Calculations on AgSbS3 (R-3) with r2SCAN+rVV10 yield a VB1–VB2 splitting of 0.00 eV.
With r2SCAN+rVV10, we obtain for C17H18N2O (P2_1) a VB1–VB2 splitting of 0.00 eV.
Calculations on AcCdPO (P4/nmm) with DFT (r2SCAN) yield a VB1–VB2 splitting of 0.00 eV.
With r2SCAN+rVV10, we obtain for C10H7BF2N2O2 (P-1) a VB1–VB2 splitting of 0.22 eV.
With r2SCAN+rVV10, we obtain for arsenic selenide (As2Se3) (P-3m1) a VB1–VB2 splitting of 0.27 eV.
Calculations on Ca4SbTe2I (I4/mmm) with r2SCAN+rVV10 yield a VB1–VB2 splitting of 0.07 eV.
With r2SCAN+rVV10, we obtain for Sc2CeRb2Se6 (C2/m) a VB1–VB2 splitting of 0.00 eV.
Calculations on TiAcRbO4 (P2_1/m) with DFT (r2SCAN) yield a VB1–VB2 splitting of 0.00 eV.
Calculations on HgGeI2 (R3m) with r2SCAN+rVV10 yield a VB1–VB2 splitting of 1.21 eV.
With r2SCAN+rVV10, we obtain for C10H15N3O4 (Pc) a VB1–VB2 splitting of 0.00 eV.
Calculations on CsSnICl2 (P21/m) with r2SCAN+rVV10 yield a VB1–VB2 splitting of 0.00 eV.
With r2SCAN+rVV10, we obtain for Ag3CeBr7 (Cm) a VB1–VB2 splitting of 0.28 eV.
With r2SCAN+rVV10, we obtain for AuHgCsSe2 (Cmme) a VB1–VB2 splitting of 0.15 eV.
Calculations on C13H9BrN2O2 (P2_1) with r2SCAN+rVV10 yield a VB1–VB2 splitting of 0.00 eV.
With DFT (r2SCAN), we obtain for Rb5NbO4F2 (Amm2) a VB1–VB2 splitting of 0.01 eV.
With DFT (r2SCAN), we obtain for CsZrF5 (P4/mmm) a VB1–VB2 splitting of 0.32 eV.